When tetragonal Co2Ir (I4/mmm, no. 139) (at 2.5 GPa) is calculated with PW91, the density of states N(E) averaged over approximately EF ± 0.4 eV is 1.432 states/eV per atom and the maximum site-projected spin moment is 1.459 μB.
When Rh2Sn (Pnma) (+2% uniaxial strain along [010]) is calculated with GGA-PBE, the density of states N(E) averaged over approximately EF ± 0.4 eV is 0.800 states/eV per atom, the strain energy Es is 1.952 meV/atom and the uniaxial stress (+ tensile, − compressive) is 2.260 GPa.
When monoclinic Ti4Ni4GeSi3 (Pm, no. 6) (+4.5% shear strain between [010] and [001]) is calculated with GGA-PBE, the density of states N(E) averaged over approximately EF ± 0.4 eV is 0.533 states/eV per atom.
We ran PBE+D3(BJ) on rhombohedral LiZr4N4Cl4 (R-3m, no. 166) (remark: doubtful) and found that its density of states N(E) averaged over approximately EF ± 0.4 eV is 0.154 states/eV per atom.
When Hf2VN3 (P-3m1) (+2.4% biaxial strain in the (11-20) plane) is calculated with LDA, the density of states N(E) averaged over approximately EF ± 0.4 eV is 0.470 states/eV per atom.
We ran PBE+D3(BJ) on trigonal Nb2Mo2S5Se3 (P3m1, no. 156) (+1.6% biaxial strain in the (0001) plane) (remark: doubtful) and found that its density of states N(E) averaged over approximately EF ± 0.4 eV is 0.381 states/eV per atom.
We ran revPBE on orthorhombic Fe2In (Cmmm, no. 65) (remark: not the ground state) and found that its density of states N(E) averaged over approximately EF ± 0.4 eV is 0.805 states/eV per atom and its maximum site-projected spin moment is 2.213 μB.
When LiAuSb (P4/nmm) is calculated with GGA-PBEsol, the density of states N(E) averaged over approximately EF ± 0.4 eV is 0.460 states/eV per atom and the E − E(F-43m ordering) is 117.7 meV/atom.